Simulation summary

copper manganese titanium oxide Cu₂MnTi₂O₈ (space group No. 31) by r2SCAN+U (remark: without LO-TO splitting) -> highest-frequency Γ mode without LO–TO splitting 735 1/cm
ordered In₀.₈Ga₀.₂N (space group No. 36) by Meep, on r2SCAN+rVV10 with the gap of HSE06 -> extinction ratio of the wire-grid polariser at a wavelength of 193 nm 42.7 dB, WGP transmittance at 193 nm 27 %
Rh2O3(II)-type Fe2O3 (space group Pbcn) by r2SCAN+U -> shear modulus 96 GPa, tensile modulus 250 GPa; vs measured: Fe2O3 (R-3c): shear modulus 91 GPa; Fe2O3 (hematite, R-3c): Young's modulus 200 GPa (approximate)
SrB₆O₄N₄ (space group No. 15), temperature: 300, mass of: Sr, mass: 137.3 by Boltzmann equation in r2SCAN, with Sr's mass set to 137.3 -> wave-like tunneling fraction of the lattice thermal conductivity at 300 K from the Boltzmann transport equation in r2SCAN with the mass of one element altered 4.83 %, r2SCAN BTE 4ph share of heat-carrying phonon scattering at T = 300 K with mass substitution on one element 16.4 %, Λ_50 at 300 K (phonon BTE, r2SCAN, mass of one element changed) 11.5 nm, a-axis lattice thermal conductivity κ_lat at 300 K with mass substitution on one element (r2SCAN, phonon BTE) 5.63 W m-1 K-1, b-direction κ_ph at 300 K from the Peierls–Boltzmann equation at the r²SCAN level, with one element assigned a different atomic mass 18.77 W m-1 K-1, phonon thermal conductivity in the c direction at 300 K from the BTE with r2SCAN force constants and one element assigned a different mass 2.60 W m-1 K-1
La3Au3Sb4 (space group I-43d), temperature: 300, bands: hse06, carriers: electrons, doping: 19 by strained cells' stresses (r2SCAN) -> input longitudinal modulus for the AMSET calculation 133 GPa
Li₂MgSc₄Ge₂Si₆O₂₄ (space group No. 2) by HSE06 -> computed bandgap energy 6.23 eV
Li-In-Pb compound LiInPb₂ (space group No. 123), (101) surface plane by r2SCAN -> surface energy σ 0.40 J/m^2
SrBiCoTiO₆ (space group No. 99) by r2SCAN -> formation enthalpy -2.31 eV per atom
MgTi2TaN4 (space group P4/mmm) by r2SCAN -> magnetic moment per atom 0.00 Bohr magnetons per atom
Zr-Tc compound Zr₈Tc (space group No. 148), (22-43) surface plane by r2SCAN -> vacuum work function 3.28 eV
anatase TiO2 (space group I41/amd) by an optimally tuned hybrid -> computed bandgap energy 3.77 eV; vs measured: band gap 3.2 eV (anatase)
YTe₃Se (space group No. 129) by r2SCAN -> current spin polarization (I_maj − I_min)/(I_maj + I_min) 0.00 %, ω_p,min over all directions 0.25 eV, ω_p (maximum over directions) 7.69 eV, ρλ 17.6 10⁻¹⁶ Ω m², best-axis ρλ product 11.8 10⁻¹⁶ Ω m², rms group velocity of electrons at the Fermi energy 12.71 10⁵ m/s